beta-Si3N4, point defect Si_i, μ_tot(q = 0) = 0 μB, μ_tot(q = -1) = 1 μB / DD-r2SCAN + one-dimensional multiphonon theory with HSE06 coupling (remark: the spin is unsure; a lower electronic state was found; one vibration describes it poorly; from an extrapolated curve; near or past the s-wave limit, so it only shows fast capture; depends on where the coupling is taken; such values missed their lab check badly, and real capture can be far faster) / electron-capture cross section of the 0 charge state at 300 K, direct multiphonon process: 1.4e-14 cm²